1. wurtzite aluminium nitride, (Ca_Al + Mg_Al) complex, most favourable atomic arrangement for each defect charge: HSE06 (remark: the spin is unsure; its two charges lie on unlike sites or axes; not checked against measurements) charge-state transition level (0/−) referenced to the VBM 0.92 eV, pressure coefficient of the (0/-1) charge transition level with respect to the valence band edge 0 meV/GPa, pressure coefficient of the depth of the (0/-1) charge transition level below the conduction band edge 44 meV/GPa
2. ZB gallium monoarsenide, Ir_i center, most favourable atomic arrangement for each defect charge: DD-r2SCAN charge-state transition level (0/−) referenced to the VBM 1.04 eV, pressure coefficient of the (0/-1) charge transition level with respect to the valence band edge -5 meV/GPa, pressure coefficient of the depth of the (0/-1) charge transition level below the conduction band edge 119 meV/GPa
3. ScAl7N8 (Cm), interstitial Mo, an ordered alloy: HSE06 (remark: a lower state may be missing; less sure for a partly filled d or f shell; a charge may not be stable; the host's gap may be too narrow; this method missed its lab check) charge-state transition level (0/3−) referenced to the VBM 5.21 eV, charge-state transition level (0/3−) under the CBM 0.14 eV
4. hexagonal gallium mononitride, (Al_Ga + N_i) complex, most favourable atomic arrangement for each defect charge: r²SCAN (remark: not checked against measurements) charge-state transition level (0/−) referenced to the VBM 1.85 eV, pressure coefficient of the (0/-1) charge transition level with respect to the valence band edge 2 meV/GPa, pressure coefficient of the depth of the (0/-1) charge transition level below the conduction band edge 33 meV/GPa
5. ferroelectric LiNbO3 (R3c), interstitial Au: G0W0@r2SCAN + r2SCAN relaxation energies (remark: a lower state may be missing; spin-orbit coupling matters here, and is left out; less sure for a partly filled d or f shell; the host's gap is unsure; the guest may have taken a host atom's site; not converged with the cell's size; not checked against measurements) charge-state transition level (3+/+) referenced to the VBM 2.33 eV
6. corundum (aluminum(III) oxide), Ta_i center, total spin moment of 1 μB in the +4 charge state and 0 μB in the +3 charge state: HSE06 (remark: the same atoms are lower as another defect; an unsure charge correction) charge-state transition level (4+/3+) referenced to the VBM 3.65 eV, charge-state transition level (4+/3+) under the CBM 4.47 eV
7. hafnon (hafnium(IV) silicate), Fe_Hf center, μ_tot(q = +1) = 7 μB, μ_tot(q = 0) = 6 μB, q = 0 in a metastable atomic configuration: r²SCAN (remark: one charge would lose its carrier to a band; depends on the cell's size; this method missed its lab check) charge-state transition level (+/0) referenced to the VBM -0.16 eV, charge-state transition level (+/0) under the CBM 6.15 eV
8. diamond cubic elemental silicon (#227), (Ga_Si + Sn_Si) complex, total spin moment of 1 μB in the 0 charge state and 0 μB in the -1 charge state: DD-r2SCAN (remark: the pair isn't bound at some charges) charge-state transition level (0/−) referenced to the VBM 0.21 eV, charge-state transition level (0/−) under the CBM 0.94 eV
9. β-trisilicon tetranitride (#176), (C_Si + V_N) complex, 3-fold Si-coordinated N site, mean distance 1.74 Å, total magnetic moment 0 μB for q = -1 and 1 μB for q = -2, metastable configuration for q = -1: HISS (remark: this method missed its lab check) charge-state transition level (−/2−) referenced to the VBM 4.28 eV, charge-state transition level (−/2−) under the CBM 2.34 eV
10. rutile TiO2 (P42/mnm), Mg on Ti's site, net spin 1 μB at charge -1 and 0 μB at charge -2: HSE06 (remark: one charge is never the lowest (negative U); depends on the cell's size; the host itself traps this carrier about as well) charge-state transition level (−/2−) referenced to the VBM 0.31 eV, charge-state transition level (−/2−) under the CBM 3.11 eV
11. Al7BN8 (No. 8), bismuth-for-aluminum substitution, an ordered alloy, on the 4b site with 4 N neighbours at a mean 1.88 Å: DD-RSH-CAM (remark: spin-orbit coupling matters here, and is left out; a charge may not be stable; the carriers may be the host's own) charge-state transition level (−/2−) referenced to the VBM 5.18 eV, charge-state transition level (−/2−) under the CBM 0.71 eV
12. cubic diindium trioxide, Co_In center, 6-fold O-coordinated In site, mean distance 2.18 Å, total magnetic moment 3 μB for q = +1 and 4 μB for q = 0, metastable configuration for q = +1: DD-r2SCAN charge-state transition level (+/0) referenced to the VBM 0.75 eV, charge-state transition level (+/0) under the CBM 2.77 eV
13. cubic indium monophosphide (#216), Re_In center, most favourable atomic arrangement for each defect charge: HSE06 charge-state transition level (+/0) referenced to the VBM 0.55 eV, pressure coefficient of the (+1/0) charge transition level with respect to the valence band edge -19 meV/GPa, pressure coefficient of the depth of the (+1/0) charge transition level below the conduction band edge 108 meV/GPa
14. Mg_i in a-SiOCN:H (11% H), mean over the most stable site of each cell: PBEsol on r2SCAN geometries (remark: not checked against measurements; the glass is a bond-switching model) charge-state transition level (2+/0) referenced to the VBM 1.78 eV
15. substitutional As on the Se site in freestanding 1T-SnSe2 monolayer: r2SCAN+rVV10 + spin-orbit coupling (remark: the same atoms are lower as another defect; such values missed their lab check) charge-state transition level (2+/+) referenced to the VBM -0.66 eV, charge-state transition level (2+/+) under the CBM 1.74 eV, CTL (+2/+1) w.r.t. vacuum -6.96 eV, charge-state transition level (+/−) referenced to the VBM 0.58 eV, charge-state transition level (+/−) under the CBM 0.49 eV, CTL (+1/-1) w.r.t. vacuum -5.71 eV
16. monoclinic HfO2 (P21/c), F on O's site next to Ti on Hf's site, on the O site with 3 Hf neighbours at a mean 2.08 Å, net spin 0 μB at charge +1 and 1 μB at charge 0, in a metastable form at charge 0: r²SCAN (remark: this method missed its lab check) charge-state transition level (+/0) referenced to the VBM 2.94 eV, charge-state transition level (+/0) under the CBM 1.65 eV
17. orthorhombic silicon carbodiimide nitride (#41), Cu_i center: HSE06 (remark: a lower state may be missing; less sure for a partly filled d or f shell; the carriers may be the host's own; a charge may not be stable; the host's gap may be too narrow; this method missed its lab check) charge-state transition level (−/2−) referenced to the VBM 4.52 eV, charge-state transition level (−/2−) under the CBM 1.26 eV, charge-state transition level (2−/3−) referenced to the VBM 4.85 eV, charge-state transition level (2−/3−) under the CBM 0.94 eV
18. α-quartz silicon(IV) oxide (#154), (B_Si + Ge_Si) complex, μ_tot(q = -2) = 1 μB, μ_tot(q = -3) = 0 μB, q = -2 in a metastable atomic configuration: DD-r2SCAN (remark: it has rearranged away from the named sites; one charge is never the lowest (negative U); the pair isn't bound at some charges; an unsure charge correction) charge-state transition level (2−/3−) referenced to the VBM 7.15 eV, charge-state transition level (2−/3−) under the CBM 3.43 eV
19. 1T-HfS2 (P-3m1), Bi on S's site: r2SCAN+rVV10 with HSE06 band edges (remark: spin-orbit coupling matters here, and is left out; this method missed its lab check) charge-state transition level (3+/+) referenced to the VBM 0.88 eV, charge-state transition level (3+/+) under the CBM 0.98 eV
20. rhombohedral lanthanum aluminium oxide, (Mg_Al + Si_Al) complex, most favourable atomic arrangement for each defect charge: HSE06 (remark: not checked against measurements) charge-state transition level (2+/+) referenced to the VBM 0.12 eV
21. wurtzite indium mononitride, Rh_In center: r2SCAN with HSE06 band edges + a hydrogenic model with r2SCAN's band mass (remark: an unsure finite-size correction; less sure for a partly filled d or f shell; this method missed its lab check) charge-state transition level (2+/+) referenced to the VBM 0.66 eV, charge-state transition level (2+/+) under the CBM 0.02 eV, charge-state transition level (+/0) referenced to the VBM 0.67 eV, charge-state transition level (+/0) under the CBM 0.01 eV
22. zinc-blende ZnSe, Ba_Zn center: r2SCAN with HSE06 band edges + a polaron self-interaction correction (remark: may be too deep; the host's gap may be too narrow) charge-state transition level (+/0) referenced to the VBM 0.35 eV, charge-state transition level (+/0) under the CBM 2.07 eV
23. zinc-blende Si0.5Ge0.5, Zn_Si center, ordered alloy, total magnetic moment 2 μB for q = 0 and 1 μB for q = -1: r²SCAN (remark: the spin is unsure; depends on the cell's size; this method missed its lab check) charge-state transition level (0/−) referenced to the VBM 0.11 eV, charge-state transition level (0/−) under the CBM 0.66 eV
24. beta-gallium sesquioxide (#12), (C_O + V_O) complex, O sites: CN = 3 to Ga, d_avg = 1.91 Å, and CN = 4 to Ga, d_avg = 2.01 Å, M = 1 μB (q = -1), 0 μB (q = -2), metastable at q = -2: r²SCAN (remark: one charge is never the lowest (negative U); this method missed its lab check) charge-state transition level (−/2−) referenced to the VBM 2.99 eV, charge-state transition level (−/2−) under the CBM 0.03 eV